With CCSD(T)//PBE0-D3(BJ), we obtain for the gas-phase reaction Cu(iPrCp) → Cu + iPrCp (remark: not checked against measurements; the program warned about an electronic state) an enthalpy of bond dissociation at 298 K of 252.3 kJ/mol.
With CCSD(T)//PBE0-D3(BJ), we obtain for the gas-phase reaction Co(OAc)3 → Co(OAc)2 + OAc (remark: not checked against measurements; the program warned about an electronic state) an enthalpy of bond dissociation at 298 K of 235.0 kJ/mol.